Simulation summary

Task: estimate the r2SCAN+D3(BJ)-ATM result for a 2D form of ZrS2 (R-3m) (1 ML).
Answer: electron effective mass 0.53 electron masses

Q: What does r2SCAN+SOC give for TiAuAl (F-43m)?
A: The electron effective mass is 0.78 electron masses.

Q: What does DFT-r2SCAN give for ScAsO3 (R3m)?
A: The electron effective mass is 1.13 electron masses.

Q: What does rVV10 give for BiSbTe3 (Pmn21)?
A: The electron effective mass is 0.10 electron masses.

Task: estimate the DFT-r2SCAN result for MgZnGaPN4 (Pc).
Answer: electron effective mass 0.32 electron masses

Task: estimate the DFT-r2SCAN result for In4GaP5 (I-4m2).
Answer: electron effective mass 0.09 electron masses

Q: What does DFT-r2SCAN give for ZrSnS4 (Imma)?
A: The electron effective mass is 0.27 electron masses.

Task: estimate the HSEsol+SOC result for LuTaO4 (C2/m).
Answer: electron effective mass 1.02 electron masses

Task: estimate the DFT-r2SCAN result for ZnCdTaN3 (C2/m) (remark: doubtful).
Answer: electron effective mass 0.69 electron masses

Q: What does DFT (LDA) give for Sn3S4Se2 (C2/m) (remark: doubtful)?
A: The electron effective mass is 0.38 electron masses.

Task: estimate the rVV10 result for a sheet of PbCdSn2S4 (Pm) (2 layers) (remark: doubtful: the gap is so narrow that the bands may be inverted).
Answer: electron effective mass 0.63 electron masses

Q: What does vdW-DF3-opt1 give for Na2TlNbO4 (I-42m)?
A: The electron effective mass is 0.65 electron masses.